Computed values

| compound | space group | system | method | remark | result |
|---|---|---|---|---|---|
| Ag on Nb's site in amorphous NbN | - | mean over sites | r2SCAN meta-GGA | not checked against measurements; a learned potential made the glass; only 1 site gave a value; sites were chosen for an easy hop of the host's atom | barrier to hop into a neighbouring Nb vacancy 0.99 eV; activation energy of the vacancy hop relative to Nb's own (barrier difference less binding) -0.09 eV |
| gaseous InCl2(AsH3)⁻ | - | singlet, anion of: (arsine)dichloroindium | ωB97X-D3(BJ) | - | zero-point energy 0.687 eV; lowest harmonic wavenumber 45 cm-1; highest harmonic wavenumber 2335 cm-1 |
| unsupported 8-cation-layer slab model of the brookite TiO$_{2}$ (100) surface | - | indexed on a 9.2 × 5.4 × 5.1 Å cell, bare | HSE06 on r²SCAN+rVV10 geometries | not checked against measurements; the k-mesh can miss a band edge | electron affinity (from the bulk band edge, mean of both faces) 4.89 eV |
| the reaction SiHCl3* → SiCl3* + H* on Si-terminated C54-TiSi2(111) | - | - | harmonic transition-state theory on rev-vdW-DF2 | this method missed its lab check on barriers; an earlier saddle may be higher; only an estimate, as no saddle converged | log10 of the backward rate constant in s⁻¹ (300 °C, per site at unit coverages) 6.3; log10 of the reaction probability per collision from the gas (300 °C) -0.7 |
| BCl$_{3}$ on clean Ta(110) | - | coverage 0.81 per nm², intact | r²SCAN+rVV10 | at best metastable, as a reacted form is lower in r2SCAN+rVV10 | deformation energy of the surface 0.42 eV; deformation energy of the adsorbate 2.06 eV; interaction energy of the deformed adsorbate and surface -5.04 eV; nonlocal dispersion term of the adsorption energy -0.46 eV; zero-point energy change on adsorption -0.01 eV; highest harmonic wavenumber of the adsorbate 565 cm-1 |
| splitting of surface-bound BO into adsorbed boron and oxygen atoms on Al/Co-terminated CoAl(110) | - | - | r²SCAN+rVV10//rev-vdW-DF2 | the same calculation in rev-vdW-DF2 missed its lab check; the slab's lower magnetic state isn't used | activation barrier from the adsorbed reactant 1.49 eV |
| reaction WCl5(g) + 9/2 SiH2I2(g) → WSi2(s) + 5/2 SiCl2(g) + 9 HI(g) | - | - | ωB97M-V with measured sublimation enthalpies and rev-vdW-DF2's formation energy of the solid | this method missed its lab check | reaction enthalpy at 298 K 3.81 eV |
| bare CoSi2(111), ending in a Si-Co-Si trilayer | - | Al atom (in CH3Al; bonded to C, and to 3 Si and 3 Co of the surface) of reacted AlHMe2 (split into CH3Al (on Co and Si), H (on Co and Si) and CH3 (on Si)), coverage 0.91 per nm² | r²SCAN on r²SCAN+rVV10 geometries | other products may be lower | Bader charge of Al (ground state) 2.07 e; Bader charge of Al (with the core hole, counting its charge) 0.86 e; adsorbate's gain of Bader electrons with the core hole (which overstates the charge transfer) 2.05 |
| a-ZrSiO$_{4}$ | - | reaction Zr-O + H2O → Zr-OH + H-O of one molecule with one Zr-O bond, at one 2.07 Å bond picked for a low transition state, with the attacked Zr bonded to 5 O, and the leaving O to 3 Zr at angles of 99° and 155° to the bond | r²SCAN+rVV10 | this method missed its lab check on reaction energies; a learned potential made the glass; other bonds change too; the search is unsure in glasses with a metal; the attacked bond doesn't fully break | free energy of reaction (each gas at 1 bar, 25 °C) -0.68 eV; free energy of reaction (each gas at 1 bar, 400 °C) -0.04 eV; free energy of reaction (each gas at 1 bar, 900 °C) 0.77 eV |
| gas-phase reaction B(OMe)3 + H2S → B(OMe)2(SH) + MeOH | - | - | transition-state theory on r²SCAN-D4//PBE0-D3(BJ) | not checked against measurements; the barrier from the reactants' complex may be much higher | log10 of the rate per molecule in s⁻¹ under 100 Pa of the co-reactant (200 °C) -9.0; log10 of the rate per molecule in s⁻¹ under 100 Pa of the co-reactant (300 °C) -6.9; log10 of the rate per molecule in s⁻¹ under 100 Pa of the co-reactant (400 °C) -5.4 |
| zinc-blende ZnSe | F-43m | P on Se's site | r2SCAN meta-GGA | - | distance from the P atom to its nearest neighbour, Zn (charge 0) 2.30 Å; displacement of the P atom from the lattice site (charge 0) 0.05 Å |
| [WO$_{2}$(C$_{6}$H$_{5}$O$_{7}$)(OH)]²⁻ in aqueous solution | - | octahedral, singlet, ligand bound by 1 alcohol O and 2 carboxyl O, protonated at carboxyl O; ligand, in any protonation state: citrate | ωB97M-V/SMD//B3LYP-D4 with 12 explicit outer waters | - | total intrinsic atomic orbital charge on the outer waters -0.51 e |
| pseudomorphic Al on clean cubic TaN(100) | - | 2 monolayers | r²SCAN+rVV10 | includes a change of the substrate itself; a soft, vacancy-free slab, unlike the real crystal; the slab's layers can slide, which moves energies by 0.2 eV | work function 3.98 eV; shortest distance from the first layer to substrate N 2.19 Å; Bader charge per atom of the first layer 0.77 e; magnitude of the top layer's Hirshfeld spin moment per atom 0.00 μB |
| amorphous indium gallium zinc oxide (In:Ga:Zn = 1:2:1 in atomic ratio) with interstitial hydrogen | - | 171-atom sample no. 8 | HSE06 (relaxed in HSE06) + transition-state theory with r²SCAN prefactors | a learned potential made the glass; the activation energy is too high, to judge by measurements | log10 of the defect's diffusivity in cm²/s (at 100 °C, Fermi level at the conduction band minimum, with trapping at charge -1) -23.3; log10 of the defect's diffusivity in cm²/s (at 200 °C, Fermi level at the conduction band minimum, with trapping at charge -1) -18.6; log10 of the defect's diffusivity in cm²/s (at 300 °C, Fermi level at the conduction band minimum, with trapping at charge -1) -15.5; log10 of the defect's diffusivity in cm²/s (at 400 °C, Fermi level at the conduction band minimum, with trapping at charge -1) -13.3 |
| S-decorated O vacancy near the interface of amorphous SiO$_{2}$ on amorphous InGaZnO$_{4}$ (interface model 2) | - | 3.2 Å into the amorphous InGaZnO4 from interface 1 | r2SCAN meta-GGA | one site in one model; a nearby site is lower; a lower state of another sort isn't counted; a lower structure may be missing; not checked against measurements | passivation reaction energy (negative if exothermic) exchanging atoms with orthorhombic S8 (Fermi level at mid-gap of amorphous InGaZnO4) -0.92 eV; passivation reaction energy (negative if exothermic) from H2S, releasing H2 (Fermi level at mid-gap of amorphous InGaZnO4) -0.64 eV |
| unsupported (110) slab of rutile GeO$_{2}$ (space group P42/mnm) containing 4 cation layers | - | at -2% biaxial strain, bare | r²SCAN+rVV10 | this method missed its lab check | change from the bulk in the spacing between cation layers 1 and 2 (counted from the surface, mean of both faces) 0.5 %; change from the bulk in the spacing between cation layers 2 and 3 (counted from the surface, mean of both faces) 1.2 % |
| alpha-quartz SiO2 | P3221 | C on Si's site next to Hf on Si's site, charge 0, C1 symmetry, local vibrational mode: the 2nd highest of 5, in a phonon gap | HSE06 at r²SCAN's lattice | its lab check passed, but had no case like this; the structure may be metastable in r2SCAN | harmonic wavenumber 1057 cm-1 |
| bulk solid HfF$_{4}$ | C2/c | etch reaction HfF4(s) + 2 PEt3(g) → HfF4(PEt3)2(g) | r²SCAN+rVV10 | - | overall reaction energy per atom removed 0.77 eV |
| Pd monovacancy in a-Pd$_{80}$Si$_{20}$ | - | mean over sites | r2SCAN meta-GGA | not checked against measurements; a learned potential made the glass; sites were chosen for an easy hop of the host's atom | barrier for a neighbouring Pd atom to hop in 0.32 eV |
| heavily gallium-doped 3C-SiC (F-43m) with 0.926% silicon-site substitution (4.5×10²⁰ cm⁻³) | - | periodic array of neutral dopants, at the undoped r2SCAN lattice | r2SCAN meta-GGA | the same calculation in HSE06 missed its lab check | change from spin-orbit coupling in the optical effective mass (undoped host with as many holes in rigid bands) 2 % |
| Si(100)-(2×1), with one NH2 and one H on each dimer, and every NH2 on the same side of the row | - | band of the wag of NH2 bonded to Si (mixed with the Si-N stretch of NH2 bonded to Si; the higher in wavenumber of 2 such; one mode per cell) at the reacting site after the step N-H* + MoO2Cl2 → N-MoO2Cl* + HCl, 1.2 nm² cell | r²SCAN+rVV10 | not checked against measurements; this method's intensities are noisy on Si and Ge, and weak ones by twofold or more; the product may have lower forms | infrared intensity (per cell, field normal to the surface) 25 km/mol |
| amorphous InGaZnO_x (In/Ga/Zn molar ratio 5/1/3) | - | Zn atom (bonded to 5 O; 3.62 Å from the defect) at interstitial H (charge -1; as a hydroxyl; nearest metals In at 2.4 Å, In at 2.6 Å, In at 2.6 Å, Ga at 2.7 Å and In at 3.0 Å) | r2SCAN meta-GGA | not checked against measurements; a learned potential made the glass; the structure isn't a minimum in HSE06; it may ionize in a larger cell; metals trap two of the electrons, and in HSE06 such forms are almost never as stable as charge +1; without the cell's charged background, about 0.2 eV higher per unit of positive charge; with the core hole its sign may differ | initial-state Zn 1s binding-energy shift (relative to its element's mean in the defect-free film) -0.12 eV; initial-state Zn 1s binding-energy shift (relative to the same atom without the defect) -0.01 eV |
| borophosphosilicate glass with three B and two P to 14 Si (modelled as Si28B6P4O75) | - | reaction Si-O + HF → Si-F + H-O of one molecule with one Si-O bond, at one 1.63 Å bond picked for a low transition state, with the attacked Si bonded to 4 O, and the leaving O to 2 Si at an angle of 126° to the bond | transition-state theory on r²SCAN+rVV10 | not checked against measurements; the glass is a bond-switching model; the highest of 2 saddles; no tunnelling or back reaction | log10 of the prefactor in s⁻¹ (including the zero-point term, 25 °C) 13.6; log10 of the rate constant in s⁻¹ (once the molecule is beside the bond, 400 °C) 6.8; log10 of the rate per bond in s⁻¹ (in equilibrium with the gas at 1 bar, 400 °C) 1.9; log10 of the prefactor in s⁻¹ (including the zero-point term, 400 °C) 12.8; log10 of the rate constant in s⁻¹ (once the molecule is beside the bond, 900 °C) 9.1; log10 of the rate per bond in s⁻¹ (in equilibrium with the gas at 1 bar, 900 °C) 3.5 |
| amorphous ternary oxide containing indium and zinc in a mole ratio of 1 to 5 | - | In atom (with a share of the trapped electrons; neighbours O at 2.20, 2.20, 2.25 and 2.46 Å; nearest metal Zn at 2.85 Å; 3.07 Å from the defect) at interstitial H (charge -1; as a hydroxyl; nearest metals Zn at 2.3 Å, Zn at 2.4 Å, Zn at 2.4 Å, Zn at 2.5 Å and In at 2.8 Å) | r2SCAN meta-GGA | a learned potential made the glass; it may ionize in a larger cell; metals trap two of the electrons, and in HSE06 such forms are almost never as stable as charge +1 | gain of s electrons in the atom's sphere (relative to the same atom without the defect) 0.16 |